Relaxed structures from a DFT study of a Ga vacancy near the interface of Al2SiO5 on GaN(0001)

They can include metastable forms and reference structures, such as a clean host or a free molecule. Learned potentials proposed many of the starting structures, and made any amorphous part.

A periodic cell (Al60Ga149H8N150O152Si30, net moment 3 μB), relaxed in HSE06:
549
Lattice="11.037 11.47 0 -11.92 11.47 0 0.5053 -0.5656 23.5528" pbc="T T T"
N 0.993 10.138 0.049
N -8.334 12.398 0.037
N 3.144 12.398 0.037
N 0.468 1.666 0.066
N 2.695 3.965 0.092
N -3.406 5.554 0.086
N -1.198 7.848 0.074
N -4.244 8.605 0.057
N 7.237 8.605 0.051
N -10.485 10.139 0.051
N -2.099 10.872 0.085
N 9.38 10.875 0.081
N 0.027 13.135 0.067
N 2.254 15.435 0.099
N -3.844 17.022 0.08
N -1.636 19.319 0.072
Ga 3.635 7.536 0.536
Ga -3.462 12.197 0.499
Ga 8.017 12.198 0.497
Ga -6.537 12.966 0.5
Ga 4.942 12.967 0.498
Ga -4.348 15.201 0.545
Ga 3.194 19.008 0.543
Ga 1.418 5.297 0.633
Ga -1.607 6.008 0.622
Ga -4.786 6.826 0.633
Ga -5.631 9.835 0.569
Ga 5.848 9.836 0.558
Ga -8.662 10.56 0.601
Ga 2.815 10.559 0.595
Ga 7.131 15.204 0.551
Ga -7.413 15.984 0.581
Ga 4.067 15.987 0.587
Ga 0.978 16.77 0.637
Ga -2.045 17.478 0.616
Ga -5.225 18.294 0.625
Ga -0.794 3.005 0.651
Ga 0.584 8.334 0.661
Ga -2.544 9.083 0.73
Ga -11.811 11.384 0.723
Ga -0.334 11.381 0.723
Ga -9.677 13.665 0.696
Ga 1.801 13.664 0.697
Ga -1.235 14.474 0.65
Ga 0.145 19.805 0.664
Ga -2.983 20.555 0.723
N -3.88 3.742 2.518
N -7.863 7.565 2.539
N 3.614 7.564 2.531
N -5.632 9.884 2.533
N 5.847 9.887 2.521
N -3.45 12.16 2.481
N 8.029 12.162 2.48
N -6.524 12.918 2.479
N 4.955 12.918 2.48
N -4.322 15.208 2.509
N -7.41 15.968 2.547
N -0.789 2.981 2.596
N 1.426 5.295 2.58
N -1.654 6.041 2.577
N -4.757 6.812 2.588
N 0.559 8.336 2.592
N -2.533 9.101 2.645
N -8.721 10.622 2.561
N 2.755 10.621 2.556
N -11.823 11.383 2.639
N -0.346 11.38 2.64
N -9.627 13.665 2.618
N 1.85 13.664 2.62
N -1.231 14.451 2.595
N 4.069 15.971 2.557
N 0.987 16.768 2.587
N -2.091 17.512 2.57
N -5.195 18.281 2.581
N 0.121 19.806 2.595
N -2.97 20.575 2.638
Ga -2.568 2.471 3.175
Ga 2.753 4 3.2
Ga -0.335 4.768 3.217
Ga -3.434 5.527 3.185
Ga -6.534 6.292 3.174
Ga 4.944 6.285 3.158
Ga 1.88 7.061 3.225
Ga -1.206 7.818 3.236
Ga -4.325 8.596 3.208
Ga 7.157 8.601 3.19
Ga -7.399 9.344 3.181
Ga 4.081 9.345 3.166
Ga -10.474 10.12 3.24
Ga 1.004 10.116 3.239
Ga -2.13 10.9 3.227
Ga 9.351 10.902 3.225
Ga -5.207 11.661 3.173
Ga 6.274 11.661 3.167
Ga -8.274 12.401 3.203
Ga 3.203 12.397 3.197
Ga -3.011 13.938 3.174
Ga -6.088 14.702 3.165
Ga 5.392 14.701 3.163
Ga 2.31 15.47 3.197
Ga -0.776 16.238 3.215
Ga -3.87 16.99 3.169
Ga 1.443 18.536 3.236
Ga -1.646 19.289 3.232
Ga 0.531 1.705 3.255
Ga 0.086 13.172 3.252
N -2.554 2.466 5.132
N 2.744 3.997 5.149
N -3.432 5.527 5.142
N -6.533 6.294 5.134
N 4.951 6.291 5.119
N 7.158 8.606 5.139
N -7.407 9.355 5.144
N 4.076 9.357 5.128
N -5.201 11.657 5.133
N 6.279 11.657 5.131
N -2.994 13.933 5.13
N -6.084 14.707 5.115
N 5.393 14.703 5.123
N -3.864 16.987 5.122
N 0.542 1.7 5.198
N -0.335 4.761 5.162
N 1.867 7.06 5.167
N -1.209 7.83 5.182
N -4.323 8.597 5.16
N -10.489 10.125 5.186
N 0.991 10.12 5.187
N -2.113 10.892 5.171
N 9.366 10.896 5.171
N -8.286 12.409 5.16
N 3.191 12.402 5.157
N 0.098 13.165 5.197
N 2.303 15.461 5.155
N -0.774 16.229 5.16
N 1.428 18.535 5.181
N -1.653 19.301 5.179
Ga 6.708 6.798 5.704
Ga 3.653 7.559 5.747
Ga 0.098 -0.084 5.828
Ga 2.318 2.223 5.82
Ga -0.79 2.98 5.787
Ga -3.88 3.739 5.764
Ga 4.513 4.519 5.815
Ga 1.436 5.27 5.795
Ga -1.66 6.037 5.776
Ga -4.771 6.803 5.766
Ga -7.835 7.573 5.795
Ga 0.56 8.338 5.827
Ga -2.555 9.101 5.792
Ga 8.924 9.104 5.788
Ga -5.65 9.873 5.789
Ga 5.829 9.87 5.778
Ga -8.72 10.627 5.82
Ga 2.76 10.617 5.816
Ga -0.346 11.38 5.827
Ga -3.439 12.161 5.792
Ga 8.042 12.164 5.791
Ga -6.526 12.939 5.787
Ga 4.951 12.929 5.776
Ga 1.87 13.681 5.807
Ga -1.234 14.447 5.785
Ga -4.326 15.205 5.76
Ga 4.07 15.983 5.769
Ga 0.992 16.743 5.792
Ga -2.103 17.505 5.77
Ga 0.115 19.816 5.825
N 6.936 6.871 7.615
N -0.787 2.977 7.737
N -3.881 3.735 7.719
N 4.488 4.461 7.704
N 1.427 5.271 7.744
N -1.652 6.036 7.719
N -4.776 6.799 7.718
N -7.835 7.568 7.741
N 3.489 7.719 7.66
N -2.553 9.096 7.746
N 8.935 9.106 7.745
N -5.654 9.87 7.743
N 5.824 9.884 7.74
N -3.423 12.155 7.742
N 8.053 12.163 7.743
N -6.53 12.932 7.732
N 4.939 12.939 7.726
N -1.224 14.445 7.736
N -4.316 15.193 7.716
N 4.061 15.985 7.723
N 0.998 16.747 7.739
N -2.076 17.504 7.716
N 0.088 -0.092 7.793
N 2.297 2.208 7.787
N 0.561 8.355 7.782
N -8.731 10.621 7.784
N 2.748 10.625 7.785
N -0.353 11.374 7.792
N 1.861 13.679 7.778
N 0.124 19.832 7.778
Ga -3.431 5.535 8.304
Ga -5.207 11.67 8.343
Ga 6.275 11.682 8.346
Ga -3.846 16.962 8.309
Ga 0.525 1.703 8.389
Ga -2.545 2.479 8.372
Ga 2.788 4.032 8.387
Ga -0.329 4.756 8.356
Ga -6.536 6.285 8.396
Ga 1.863 7.029 8.408
Ga -1.216 7.822 8.355
Ga -4.329 8.583 8.357
Ga 7.153 8.628 8.371
Ga -7.411 9.334 8.423
Ga 4.088 9.361 8.45
Ga -2.131 10.868 8.419
Ga 9.354 10.881 8.42
Ga -8.277 12.406 8.401
Ga 3.197 12.404 8.406
Ga 0.08 13.166 8.388
Ga -2.987 13.938 8.37
Ga 5.379 14.725 8.359
Ga -6.12 14.759 8.357
Ga 2.312 15.479 8.387
Ga -0.759 16.224 8.352
Ga 1.447 18.532 8.383
Ga -1.647 19.295 8.355
Ga -10.488 10.143 8.466
Ga 0.989 10.136 8.465
N -3.409 5.546 10.23
N -3.846 17.009 10.227
N -2.533 2.493 10.333
N -0.314 4.756 10.309
N 1.882 7.055 10.334
N -1.186 7.811 10.29
N -4.341 8.568 10.299
N 7.137 8.578 10.298
N -5.209 11.693 10.269
N 6.265 11.697 10.272
N -2.974 13.963 10.334
N -6.108 14.729 10.314
N 5.37 14.738 10.307
N -0.753 16.223 10.303
N 1.45 18.525 10.316
N -1.617 19.282 10.293
N 0.495 1.692 10.356
N 2.728 4 10.367
N -6.542 6.259 10.356
N -7.412 9.299 10.377
N 4.064 9.309 10.39
N -2.172 10.861 10.399
N 9.306 10.863 10.4
N -8.284 12.385 10.377
N 3.195 12.395 10.376
N 0.06 13.165 10.353
N 2.297 15.478 10.357
N -10.505 10.172 10.483
N 0.973 10.175 10.477
N 4.926 6.261 10.695
Ga -1.653 6.038 10.847
Ga -2.085 17.507 10.846
Ga 2.279 2.197 10.88
Ga -3.884 3.795 10.852
Ga -4.763 6.777 10.883
Ga 6.758 6.787 10.876
Ga 0.556 8.33 10.937
Ga -5.638 9.883 10.896
Ga 5.839 9.89 10.912
Ga -6.518 12.929 10.933
Ga 4.959 12.944 10.937
Ga 1.841 13.681 10.883
Ga -4.331 15.257 10.856
Ga 0.138 19.794 10.936
Ga -0.781 3.007 10.975
Ga 1.428 5.295 10.969
Ga -2.576 9.021 10.995
Ga 8.915 9.025 10.993
Ga -0.44 11.411 11.041
Ga 11.042 11.409 11.044
Ga -3.484 12.186 10.958
Ga 7.996 12.19 10.96
Ga -1.222 14.476 10.972
Ga 4.054 15.979 11.04
Ga 0.989 16.773 10.954
Ga 4.476 4.44 11.065
Ga -7.845 7.522 11.104
Ga -8.667 10.593 11.107
Ga 2.8 10.611 11.108
Ga 3.572 7.575 11.161
H -2.447 8.668 12.482
H -2.905 20.127 12.477
O -5.479 10.339 12.609
O 5.999 10.335 12.623
O 2.228 2.078 12.745
O -3.908 3.829 12.7
O -1.687 5.673 12.693
O -4.631 6.406 12.669
O 0.903 8.198 12.741
O 1.788 13.561 12.744
O -4.357 15.303 12.704
O -2.125 17.138 12.69
O -5.04 17.901 12.673
O 0.507 19.651 12.746
O -3.581 12.559 12.829
O 7.898 12.556 12.829
O -6.472 13.291 12.798
O 5.011 13.293 12.797
O -0.399 0.379 12.899
O -0.375 3.159 12.881
O 4.13 4.137 12.943
O 1.181 5.452 12.872
O 3.523 7.14 12.941
O -8.193 10.448 12.88
O 3.283 10.455 12.874
O -0.84 11.85 12.896
O -0.815 14.629 12.878
O 3.713 15.63 12.912
O 0.74 16.922 12.855
O 3.115 18.541 12.88
Al -4.816 13.733 13.415
Al 6.667 13.735 13.415
Al 0.611 1.777 13.514
Al -0.349 4.832 13.49
Al -3.285 5.431 13.499
Al 0.17 13.248 13.511
Al -0.782 16.301 13.485
Al -3.718 16.896 13.503
Al -8.064 13.701 13.609
Al 3.419 13.708 13.601
Al 2.147 6.624 13.832
Al 1.712 18.115 13.785
Al -2.422 11.659 13.879
Al 9.059 11.659 13.881
O -3.342 10.096 14.003
O 8.146 10.092 14.003
Si -5.027 10.076 14.092
Si 6.462 10.074 14.103
Si 0.538 8.816 14.18
Si 0.109 20.279 14.178
Al -5.121 7.04 14.271
Al 6.369 7.039 14.28
O -10.147 10.189 14.448
Si -8.616 10.792 14.377
Si 2.865 10.796 14.375
Si 3.837 16.231 14.442
Si 4.28 4.742 14.467
O -0.99 8.893 14.5
O 1.339 10.187 14.451
O -1.426 20.338 14.474
O -3.349 7.036 14.607
O -5.528 8.645 14.616
O 5.965 8.643 14.632
O 3.009 12.364 14.642
O -3.782 18.497 14.626
O -8.474 12.359 14.651
O 5.562 5.594 14.818
Al -2.651 8.637 14.846
Al 8.836 8.632 14.848
O 5.119 17.069 14.828
O -2.711 4.484 14.869
O -3.146 15.945 14.869
O 2.958 5.494 15.122
O 1.14 7.529 15.072
O -4.812 13.872 15.088
O 6.673 13.873 15.087
O 3.652 14.719 15.131
O 2.514 16.978 15.098
O 0.716 18.999 15.069
O 0.779 1.719 15.187
O -5.442 11.178 15.164
O 6.05 11.18 15.17
O 0.339 13.187 15.184
O -7.819 14.705 15.155
O -0.283 5.246 15.267
O -0.72 16.719 15.261
O -2.203 12.229 15.457
O 9.274 12.228 15.459
O -7.925 10.278 15.836
O 3.56 10.285 15.833
Si -1.71 4.759 16.028
Si -2.145 16.227 16.026
Al 0.095 6.758 16.441
O -2.877 9.234 16.414
O 8.617 9.243 16.412
Al -0.334 18.227 16.429
Al 1.081 0.84 16.577
Al -6.304 11.088 16.65
Al 5.175 11.097 16.648
Al 0.64 12.306 16.572
Si -5.24 13.904 16.585
Si 6.239 13.908 16.583
Al 3.201 13.873 16.744
O 4.875 12.989 16.839
Al -8.268 13.861 16.761
O -1.376 3.373 16.854
O -10.699 10.593 16.883
O 0.782 10.591 16.883
O -6.599 12.979 16.851
O -1.808 14.842 16.851
O 1.763 3.509 16.978
Al 2.772 5.032 16.986
O -1.777 6.114 16.956
Al -2.422 12.826 17.007
Al 9.051 12.821 17.01
O 1.332 14.983 16.963
Al 2.34 16.513 16.964
O -2.216 17.58 16.955
O -5.328 15.353 17.229
O 6.161 15.355 17.231
O -9.217 12.454 17.309
O 2.263 12.457 17.299
O 1.466 6.187 17.421
O -0.31 8.162 17.398
Al -8.817 10.637 17.385
Al 2.665 10.641 17.381
O 1.029 17.655 17.417
O -0.749 19.63 17.383
O -4.131 13.088 17.538
O 7.341 13.083 17.538
Al 0.224 3.243 17.699
O 3.892 6.6 17.706
Al -0.205 14.714 17.692
O 3.567 15.355 17.745
O 3.453 18.077 17.7
O 4.002 3.875 17.764
O -4.766 6.772 17.753
O 6.712 6.768 17.753
Si -3.331 9.7 17.832
Si 8.15 9.699 17.83
O -4.94 10.137 17.773
O 6.54 10.131 17.771
O -0.173 1.39 17.877
O -0.609 12.861 17.873
Si 0.405 9.431 17.97
Si -0.04 20.899 17.965
Al -3.044 6.734 18.232
O -9.449 9.054 18.187
O 2.034 9.056 18.187
O -7.263 10.795 18.207
O 4.218 10.8 18.205
O -2.543 11.187 18.227
O 8.931 11.187 18.23
Al -3.483 18.197 18.228
Si -6.159 6.893 18.534
Si 5.32 6.89 18.535
Al 2.416 7.326 18.453
Al 1.975 18.794 18.453
Al -6.364 15.546 18.608
Al 5.115 15.55 18.602
O -3.026 8.443 18.815
O 8.454 8.438 18.81
O -0.598 15.568 19.149
O -0.164 4.101 19.154
Al -6.037 10.055 19.219
Al 5.443 10.054 19.215
O -0.222 10.204 19.204
Al -1.163 11.623 19.249
O -0.67 21.667 19.201
O -2.64 5.312 19.273
O -6.51 8.3 19.278
O 4.966 8.299 19.275
Al 10.314 11.62 19.251
O -3.077 16.777 19.271
Al -4.376 13.199 19.4
Al 7.097 13.202 19.399
O -2.315 2.546 19.463
O -2.749 14.012 19.462
O 5.373 5.578 19.561
O -5.72 14.284 19.649
O 5.753 14.287 19.649
O 4.93 17.051 19.559
Si -1.712 4.09 19.663
Si -2.145 15.556 19.659
O -4.821 11.551 19.982
O 6.655 11.552 19.979
O 2.068 6.961 20.056
O 1.629 18.429 20.056
O -0.791 0.903 20.901
O -1.228 12.373 20.9
O -6.129 10.018 21.08
O 5.349 10.017 21.076
O 1.418 2.57 21.321
O -1.347 3.817 21.29
O 2.321 4.728 21.322
O -2.089 7.303 21.316
O 8.032 9.842 21.349
O -10.18 11.097 21.314
O 1.302 11.096 21.315
O -4.251 13.455 21.348
O 7.222 13.454 21.349
O 0.98 14.04 21.325
O -1.78 15.285 21.287
O 1.883 16.198 21.325
O -2.526 18.774 21.313
O -5.13 7.492 21.361
O 6.35 7.491 21.356
O -8.554 9.041 21.378
O 2.923 9.04 21.375
O -3.445 9.842 21.354
O -7.311 14.097 21.419
O 4.167 14.091 21.425
Al -2.041 2.147 21.533
Al -5.819 5.874 21.52
Al 5.661 5.872 21.518
O 0.294 6.032 21.486
Si 2.408 6.357 21.504
O 4.045 6.68 21.512
Al -6.874 8.436 21.544
Al 4.604 8.435 21.539
O 0.23 8.649 21.467
Si -4.725 10.793 21.484
Si 6.752 10.793 21.48
Al -2.478 13.616 21.532
Si -5.679 14.407 21.519
Si 5.798 14.408 21.521
O -5.228 15.95 21.507
O 6.247 15.951 21.51
O -0.143 17.502 21.487
Si 1.968 17.828 21.505
O 3.603 18.151 21.515
O -0.208 20.119 21.466
Al 0.464 4.235 21.593
Al 0.027 15.704 21.595
Al -3.553 8.13 21.713
Al 7.928 8.129 21.707
Al 0.831 0.993 21.764
Al 3.049 3.21 21.802
Si -9.96 9.593 21.831
Si 1.517 9.591 21.829
Al 0.392 12.462 21.765
Al 2.61 14.68 21.808
Si -0.604 7.318 21.873
Si -1.042 18.788 21.871
H -2.94 5.003 22.62
H -1.589 10.226 22.621
H 9.891 10.232 22.618
H -7.882 11.832 22.572
H 3.597 11.836 22.572
H -3.378 16.47 22.614
N -4.743 11.128 23.255
N 6.735 11.128 23.251
N -2.012 1.935 23.431
N 2.312 6.525 23.377
N -2.451 13.402 23.429
N -5.605 14.16 23.419
N 5.873 14.162 23.424
N 1.872 17.996 23.38
N 0.21 4.173 23.526
N -6.007 5.718 23.541
N 5.472 5.717 23.536
N -6.851 8.742 23.506
N 4.628 8.742 23.5
N -0.227 15.642 23.527
